HSE run on AuCa₂Pt₄Sn₃ in P4̄m2 finished: density of states within about 0.4 eV of the Fermi level = 0.350 states/eV per atom
r2SCAN+D3(BJ)-ATM run on corundum-type O₃V₂, substitutional magnesium impurity at the vanadium site, with 6.25% magnesium finished: density of states within about 0.4 eV of the Fermi level = 0.431 states/eV per atom, spin polarisation near the Fermi level = 99.14 %, net spin moment of the cell = 29 μB, largest spin moment on one atom = 1.685 μB
v2-sregTM run on Hf₅Sb₃ in Fmmm finished: density of states within about 0.4 eV of the Fermi level = 0.465 states/eV per atom
HSE run on ordered Ti₂Sn₀.₅Si₀.₅N in P6̄m2, substitutional oxygen impurity at the nitrogen site, 1/8 substitution finished: density of states within about 0.4 eV of the Fermi level = 0.448 states/eV per atom
r²SCAN run on Ta4Nb in I4/m, neutral Ta vacancy, 25-atom cell finished: density of states within about 0.4 eV of the Fermi level = 1.262 states/eV per atom
MS-PBEl run on AuNb₆Ni in Pm3̄ finished: density of states within about 0.4 eV of the Fermi level = 1.157 states/eV per atom
r²SCAN run on CaF2-type Al₂Pt, substitutional chromium impurity at the aluminum site, 1/16 substitution finished: density of states within about 0.4 eV of the Fermi level = 0.377 states/eV per atom, spin polarisation near the Fermi level = 0.83 %, net spin moment of the cell = 3.617 μB, largest spin moment on one atom = 3.468 μB
GGA-PBEsol run on AgSn₅ in Fmmm, substitutional indium impurity at the silver site, 1/4 substitution finished: density of states within about 0.4 eV of the Fermi level = 0.484 states/eV per atom